Computed values

With DFT-r2SCAN, we obtain for ScPdSn₂ in I4/mmm, No. 139 a scandium electric field gradient (Vzz) of 0.05 ×10²¹ V/m², an electric field gradient asymmetry η at the scandium nucleus of 0.00, an absolute value of eQV_zz/h at the scandium nucleus of 0.275 MHz, a Sc NQR frequency ν_NQR (highest line) of 0.059 MHz, a palladium electric field gradient (Vzz) of 1.90 ×10²¹ V/m² and an electric field gradient asymmetry η at the palladium nucleus of 0.00.